First-principles data

| crystal | symmetry | system | theory | volume per atom [Å^3/atom] |
|---|---|---|---|---|
| hexagonal Zn₄InGaO₇ | P6₃/mmc, no. 194 | +1.2% biaxial strain in the (0001) plane | BEEF-vdW | 12.6 |